Task: estimate the PBEsol result for interstitial Mg in monoclinic HfO2 in P21/c (charge +2).
Answer: on-site spring constant k_min of magnesium in the most compliant direction 5.6 eV/Å², Mg self-force constant in the principal direction of intermediate stiffness 19.3 eV/Å² and largest eigenvalue of the on-site force-constant matrix of Mg 27.4 eV/Å²

Q: What does r2SCAN give for a Mg atom occupying a Si lattice site in zinc blende GeSi (ordered configuration, charge state 0, spin S = 2/2) (remark: rough, as its electronic state depends on the k-points; sensitive to a small gap between the defect's levels)?
A: The on-site spring constant k_min of magnesium in the most compliant direction is 5.7 eV/Å², the Mg self-force constant in the principal direction of intermediate stiffness is 5.7 eV/Å² and the largest eigenvalue of the on-site force-constant matrix of Mg is 8.1 eV/Å².